DFT results

compound  symmetry  system  method  remark  formation energy per atom [eV/atom]
Ti₅Zr  Amm2  -  GGA-PBEsol  -  0.03
KLaZr₂O₆  P4/mmm  -  MACE-MPA-0 (machine-learned potential)  -  -3.30
WSSe  P3m1  P3m1-ordered, unlike-pair fraction 13%  RPA@r2SCAN  -  -0.79
PbZrSe₃  Pm3̄m  -  MACE-MPA-0 (machine-learned potential)  -  -0.70
CsRb₃Na₂Li₂Te₄  Fmm2  -  r²SCAN  -  -1.23
Pb5Sn2Se7  Immm  Immm order with 48% unlike pairs  PET-OMAD-S (machine-learned potential)  -  -0.50
MoPt2Co  Cmcm  -  GGA-PBEsol  -  -0.21
Na₂AgAuSe₂  P6̄m2  -  SCAN  doubtful: it includes the strain energy of another functional's geometry  -0.66